When the potassium palladium platinum selenide K2PdPt2Se4 in Fmmm is calculated with HSE06 with spin-orbit coupling, the HSE06+SOC band gap is 1.19 eV, the VBM spin splitting (HSE06) is 0.000 meV, the HSE06 valence-band-edge Rashba constant is 0.00 eV Å, the HSE06 spin splitting at the conduction band minimum is 0.000 meV, the HSE06 conduction-band-edge Rashba constant is 0.00 eV Å and the ΔE_valley (VBM, HSE06) is 0.000 meV. When Cs2Te2O5 in Imm2 is calculated with HSE06 with spin-orbit coupling, the HSE06+SOC band gap is 2.82 eV, the VBM spin splitting (HSE06) is 18 meV, the HSE06 valence-band-edge Rashba constant is 0.29 eV Å, the HSE06 VB-edge uniaxial spin fraction is 65 %, the HSE06 overall share of valence-band-edge spins along a single axis is 65 % and the HSE06 spin splitting at the conduction band minimum is 17 meV. We ran HSE06 with spin-orbit coupling on Bi2CdGeO6 in Cc and found that its HSE06+SOC band gap is 3.73 eV, its VBM spin splitting (HSE06) is 48 meV, its HSE06 valence-band-edge Rashba constant is 0.21 eV Å, its HSE06 VB-edge uniaxial spin fraction is 97 %, its HSE06 overall share of valence-band-edge spins along a single axis is 97 % and its HSE06 spin splitting at the conduction band minimum is 146 meV.